DFT results

DFT (LDA) predicts that the K2 Na1 O4 Sb1 (100) surface in I-4, no. 82 (9.2 Å film) has a calculated E_g^dir of 2.576 eV.
DFT (r2SCAN) predicts that the Cu1 Hf1 S3 Tl1 (110) surface in Cmcm, no. 63 (3.5 Å film) has a surface energy γ of 0.86 J m-2.
optPBE-vdW predicts that the Au1 K1 Se1 (010) surface in Cmcm, no. 63 (8.1 Å film) has an ionization potential of 4.60 eV.
DFT-PBEsol gives Cs1 In2 K3 O8 Sc2 in C2/m, no. 12 a hole effective mass (harmonic mean over directions) of 1.072 mₑ and a mixing energy relative to K2ScInO4 and Cs2ScInO4 in the P2/m structure of 21.02 meV per atom.
DFT (r2SCAN) gives Al substituting for Co in Co1 Ga1 Sc2 in P4/mmm, no. 123 (1 in 8) an a-axis length of 3.261 Å, a lattice constant c of 6.584 Å, an average distance from the dopant site to its 8 nearest neighbors of 2.852 Å and a relative change in volume per atom of 1.412 %.
PET-MAD-S 1.6 (machine-learned potential) gives Ge substituting for Al in AlB2P3 in Pmm2 (1 in 8) an energy of substitution of 0.44 eV.
hybrid DFT (HSE06) predicts that Co3 Ir3 Mo1 W1 in P-6m2, no. 187 has an electronic density of states near the Fermi level (within about 0.4 eV) of 0.353 states/eV per atom, a DOS spin polarization near E_F of -11.26 % and a maximum spin magnetic moment on a single atom of 1.841 μ_B.
PET-OMat-S (machine-learned potential) predicts that K2AgCoH6 in P-3m1 has a V/N of 14.5 Å³ per atom.
PET-OMAD-S+D3(BJ) (machine-learned potential) predicts that a neutral Si antisite on the Hf site (site 3 of 4) in C2 Hf1 Si1 in P3m1, no. 156 (48-atom cell, from the pure elements) has a formation energy of -0.06 eV.
PBEsol+DMFT gives a (110)-oriented slab of As1 Co1 V1 (about 8 Å thick (on the ordered crystal's own axes), with Fe for the outermost Co) a max. long-lived d moment (PM state) of 0.636 μ_B, a largest instantaneous d-electron local moment of 2.010 μ_B and a quasi-particle mass in units of the bare band mass of 1.513.
WC predicts that O5 Pb1 Sr3 in P-43m, no. 215 (remark: doubtful: it includes the strain energy of another functional's geometry) has an E_form of -2.19 eV atom⁻¹.
PET-OMat-S (machine-learned potential) predicts that La substituting for Nb in cubic perovskite BaNbO3 in Pm-3m, no. 221 (1 in 7) has an energy of substitution of -1.15 eV.
DFT-PBEsol predicts that ordered Mg0.4Cd0.6S in I-4m2, no. 119 has a V/N of 23.8 Å³ per atom.
DFT-PBEsol predicts that La3 O3 Se1 in R-3, no. 148 has a V/N of 21.2 Å³ per atom.
DFT (r2SCAN) predicts that Cd substituting for Fe in Ruddlesden-Popper Sr3Fe2O6 (1 in 8) (remark: not the ground state) has an a-axis length of 3.927 Å, a lattice constant c of 20.03 Å, an average distance from the dopant site to its 5 nearest neighbors of 2.169 Å and a relative change in volume per atom of 1.696 %.
N12 predicts that the Hg2 Se1 Te4 Zn3 (11-20) surface in R3m, no. 160 (8.7 Å film) has an ionization potential of 4.98 eV.